DFT results

With DFT (LDA), we obtain for ZrHf2TiO8 (Pm, No. 6) a mean distance from Ti to its 5 nearest neighbours of 1.903 Å and a mean distance from Hf to its 5 nearest neighbours of 1.996 Å.

With DFT (PBEsol), we obtain for Pb3ZrHfTiO9 (Pm, No. 6) a mean distance from Ti to its 5 nearest neighbours of 1.964 Å and a mean distance from Hf to its 5 nearest neighbours of 2.052 Å.

Calculations on CaPbHfTiO6 (Pm, No. 6) with DFT (PBEsol) yield a mean distance from Ti to its 5 nearest neighbours of 1.930 Å and a mean distance from Hf to its 5 nearest neighbours of 2.024 Å.